{"compound": "W native oxide (a-WO₃ model, OH coverage 4.1 nm⁻²) versus a-SiO₂ (OH coverage 4.1 nm⁻²)", "system": "initial uptake of bis(cyclopentadienyl)dihydridomolybdenum with no inhibitor, precursor at 10 Pa", "method": "transition-state theory on r²SCAN+rVV10 (no better than guessing on published processes)", "remark": "this method missed its lab check on sticking probabilities; first steps on ideal surfaces, not a film's selectivity; one patch of a glass that a learned potential made; the limits are for a further step that takes 1 s or no time; the slab has a lower form; this approach missed its lab check on selectivity; uptake on SiO2 may be too high", "lower limit of log10 of the uptake rate on oxidized W over that on SiO₂ at 150 °C": -6.6, "lower limit of log10 of the uptake rate on oxidized W over that on SiO₂ at 250 °C": -0.6, "upper bound on log10(rox-W/r_SiO₂) at 150 °C": 7.5, "upper bound on log10(rox-W/r_SiO₂) at 250 °C": 1.6}